According to rev-vdW-DF2, chlorine atom adsorbed on Co/Si-terminated CoSi (100) at a PF₃ precoverage of 4.3 per nm² (1.17 nm² cell) has a shortest Cl–Si bond length between adsorbate and surface of 2.21 Å and a shortest Cl–Co bond length between adsorbate and surface of 2.38 Å.
At the rev-vdW-DF2 level, atomic Cl adsorbed on Si-terminated CoSi2(111) precovered with 3.4 acac per nm² (1.49 nm² cell, acac: acetylacetonate) (remark: the surface itself rearranges; the layer has a lower arrangement that the search missed) shows a shortest Cl–Si bond length between adsorbate and surface of 2.20 Å.